FrZnAs in P-6m2 by PET-MAD-S 1.6 (machine-learned potential) → arithmetic mean of the Voigt and Reuss shear moduli 19.87 GPa, VRH-averaged elastic modulus E 50.18 GPa, c11 84.83 GPa, c12 27.00 GPa, c13 10.94 GPa, c33 59.28 GPa
KRbInCuCl6 in R-3m, (2+2) SL by DFT-PBEsol → formation energy per atom -1.38 eV per atom
OsRuN4 in P2/m, (1+1) SL by PBEsol+SOC (remark: doubtful: it includes the strain energy of another functional's geometry) → formation energy per atom 0.22 eV per atom
Ti4Fe2IrRh in P4/mmm, 1 + 1 superlattice by DFT-PBEsol → net magnetization 0.18 μ_B/atom
NbGeO4 in Cmmm, 1 + 1 superlattice by DFT-r2SCAN → average nearest-neighbor distance around Nb (CN = 6) 2.043 Å
tetragonal dimolybdenum boride in I4/mcm by r2SCAN+SOC → average DOS within approximately ±0.4 eV of the Fermi level 0.604 states/eV per atom
Nb2Fe in I4/mmm by MS-B86bl → calculated energy gap 0.00 eV
GeBi2S2Te2 in Imm2 by DFT-r2SCAN → ρ 6.287 g/cm3, ⟨dNN⟩ 2.650 Å, lattice parameter a 5.721 Å, b-axis lattice constant 6.165 Å, c 12.13 Å, average nearest-neighbor distance around Bi (CN = 6) 3.021 Å
Fe6SiGe in Pm-3, 1 + 1 superlattice by DFT-PBEsol → Debye temperature derived from elastic moduli 497.8 K
CrHfCN in Pmma, (2+2) SL by GAM → net magnetization 0.62 μ_B/atom
Cu10AlIn in P-62m, 2 + 2 superlattice by DFT-PBEsol → V/N 12.3 Å3/atom
Ti2Sb in P63/mmc by DFT-r2SCAN → ρ 6.632 g/cm3, ⟨dNN⟩ 2.757 Å, lattice parameter a 4.757 Å, c 5.558 Å, average nearest-neighbor distance around Sb (CN = 11) 2.933 Å
Sr3Pb3N2Bi2 in P-3m1, (2+2) SL by DFT (LDA) → formation energy per atom -0.59 eV per atom
fluorite-type PtAl2 in Fm-3m by r2SCAN+SOC → average DOS within approximately ±0.4 eV of the Fermi level 0.379 states/eV per atom
Li2Au2SeS in Amm2, (1+1) SL by DFT-PBEsol → electron band mass 0.39 m_e
ordered Al0.5Ga0.5Te in P4/mmm, (3+3) SL by DFT (LDA) → calculated energy gap 0.00 eV